First-principles data

the gas-phase ligand exchange RhCl3 + Si(CH3)3(N(CH3)2) → Rh(N(CH3)2)Cl2 + SiCl(CH3)3 by transition-state theory with Eckart tunneling on ωB97M-V//ωB97X-D3(BJ) (remark: not checked against measurements; in ωB97M-V at 300 °C it's limited by collisions, so only an upper bound; a ground state's spin is unsure; needs a change of spin, so may be far slower; overstated, as the saddle lies below the reactants) => log10 k (k in cm³ molecule⁻¹ s⁻¹, 100 °C, singlet path, high-pressure limit) -9.6, log10 k (k in cm³ molecule⁻¹ s⁻¹, 200 °C, singlet path, high-pressure limit) -9.5, log10 k (k in cm³ molecule⁻¹ s⁻¹, 300 °C, singlet path, high-pressure limit) -9.6, log10 k (k in cm³ molecule⁻¹ s⁻¹, 400 °C, singlet path, high-pressure limit) -10.1